r²SCAN predicts that a neutral germanium vacancy (V_Ge) (next to 1 Ni and 6 Pt) in NiPt4RuGe4 (Amm2, No. 38) (supercell size: 30 atoms, reference: pure elements) has an energy of formation of 2.22 eV.
r²SCAN+rVV10 predicts that TaSe2 (Cm) has a density of states within about 0.4 eV of the Fermi energy of 0.535 states/eV per atom.
optB88-vdW gives Ga2Cu4Au5(100) surface (C2/m, No. 12) (8.5 Å thick film) (remark: doubtful: it includes the strain energy of another functional's geometry) an E_surf of 1.35 J m-2.
HSE06 predicts that Zr substituting for Ta in Ti3Ta2NbRu6 (P-3m1) (1 in 8) has a density of states within about 0.4 eV of the Fermi energy of 0.638 states/eV per atom.
r²SCAN+SOC gives Zr3Sc2C4(110) surface (C2/m, No. 12) (12.5 Å thick film) a work function Φ of 3.42 eV.
PBEsol predicts that GaSc7N8 (C2/m, No. 12) has a theoretical energy of the lowest unoccupied state relative to the highest occupied state of 0.140 eV.
PBEsol predicts that a germanium substitutional on tantalum (Ge_Ta) in TaZrN3 (Pnma, No. 62) (on 1 of 8 sublattice sites) has a substitution energy E_sub of 5.11 eV.
r²SCAN predicts that an iridium substitutional on vanadium (Ir_V) in scandium orthovanadate (C2/c, No. 15) (on 1 of 4 sublattice sites) has a total spin moment m_s of the cell of 1.999 μ_B and a highest spin magnetic moment among all atomic sites of 1.107 μ_B.